First-principles data

CdMgS$_4$Zn$_2$ (I$\bar{4}$2m) (-0.75% uniaxial strain parallel to [110]) was studied in PET-OMAD-S+D3(BJ) (machine-learned potential), where its volume equals 20.6 Å³ per atom. Within MACE-MPA-0 (machine-learned potential), K$_2$O$_4$PTl (Imm2) is found to have a lowest optical phonon at the zone centre (negative if imaginary) of 37.55 cm⁻¹.